| Crystal | Space group | System | Theory | Distance of the anion vacancy's deepest level from a band edge, by DD-RSH-CAM [eV] |
|---|---|---|---|---|
| InAlN2 | I-42d | N vacancy | the study of a defect in DD-RSH-CAM (with r2SCAN+rVV10's lattice and size correction) | 0.84 |